Calculated properties

formula & system & method & remark & etch product desorption energy [eV] \\
\hline
YF$_3$(010) with one added YF$_3$ unit & reaction Y(acac)3* → Y(acac)3(g) at the added Y atom (originally bonded to 6 F), 1.66 nm² supercell & rev-vdW-DF2//r²SCAN+rVV10 & not checked against measurements & 1.80 \\
ZrO$_2$(-111) (monoclinic, fluorinated surface, 18.0 F/nm²) & reaction Zr(py)* + 4 F* → Zr vacancy + ZrF4(py)(g) (py = pyridine) at a top Zr atom (originally bonded to 6 F; already out on the surface, 6.4 Å from its lattice site), with surface reconstruction, 1.33 nm² surface cell & ωB97M-V//r²SCAN+rVV10 & not checked against measurements; includes a rearrangement of the surface; the surface has many rebuilt forms, and lower ones may exist; the surface is metastable, as it has a lower form & 3.23 \\
fluorinated rutile SnO$_2$(110) (9.3 F/nm²) & reaction Sn(NMe3)* + 4 F* → Sn vacancy + SnF4(NMe3)(g) at a top Sn atom (originally bonded to 5 O and 1 F), 1.29 nm² supercell & RPBE//r²SCAN+rVV10 & not checked against measurements; a state may be metastable; sensitive to the slab's thickness & 0.63 \\
fluorinated α-Al2O3(0001), with 10.2 F per nm² & reaction Al(SCH3)3* → Al vacancy + Al(SCH3)3(g) at a top Al atom (originally bonded to 3 F and 3 O), in a rebuilt form of the surface, 1.37 nm² cell & HSE06-D3(BJ)//r²SCAN+rVV10 & not checked against measurements; a state may be metastable; the surface has many rebuilt forms, and lower ones may exist & 6.06 \\
MnCl$_2$(10-14) & reaction Mn(OiPr)2* → Mn vacancy + Mn(OiPr)2(g) at a top Mn atom (originally bonded to 5 Cl), 1.58 nm² supercell & r²SCAN+rVV10 & not checked against measurements & 3.52 \\
fluorinated bixbyite Y2O3(111), with 3.1 F per nm² & reaction YI2* + F* → Y vacancy + YFI2(g) at a top Y atom (originally bonded to 3 O and 3 F), 1.94 nm² cell & ωB97M-V//r²SCAN+rVV10 & not checked against measurements; a state may be metastable & 8.86 \\
LiF(100) & reaction Li(THF)* + F* → Li vacancy + LiF(THF)(g) at a top Li atom (originally bonded to 5 F), 1.18 nm² cell & rev-vdW-DF2//r²SCAN+rVV10 & not checked against measurements & 3.40 \\
ZrF$_4$(100) in the β phase & reaction Zr(tfac)3* + F* → Zr vacancy + ZrF(tfac)3(g) (tfac = trifluoroacetylacetonate) at a top Zr atom (originally bonded to 6 F), 1.54 nm² supercell & ωB97M-V//r²SCAN+rVV10 & not checked against measurements; a state may be metastable; crowded by its periodic images & 4.15 \\
CaF$_2$(111) & reaction Ca(NMe2)2* → Ca vacancy + Ca(NMe2)2(g) at a top Ca atom (originally bonded to 7 F), 1.52 nm² supercell & ωB97M-V//r²SCAN+rVV10 & not checked against measurements; a state may be metastable & 5.65 \\
(100)-oriented δ-ZnCl$_2$ surface & reaction Zn(tfac)2* → Zn vacancy + Zn(tfac)2(g) (tfac = trifluoroacetylacetonate) at a top Zn atom (originally bonded to 4 Cl), 1.82 nm² supercell & ωB97M-V//r²SCAN+rVV10 & not checked against measurements; a state may be metastable & 1.93 \\